Simulation summary

Q: What does transition-state theory on r2SCAN+rVV10 give for the reaction HfCl4 → HfCl3* + Cl* at a full inhibitor layer of aniline (bound by aniline + OH* → C6H6N* + H2O; 3.8 per nm²), less one molecule per cell, on OH-terminated disordered RuO2 layer on Ru(0001) at 3.8 OH/nm², modelling native ruthenium oxide (1.57 nm² cell, gas at 10 Pa) (remark: not checked against measurements; an upper limit; one patch of a glass that a learned potential made; with estimated vibrations)?
A: The log10 of the reactive sticking coefficient at 250 °C is 0.0.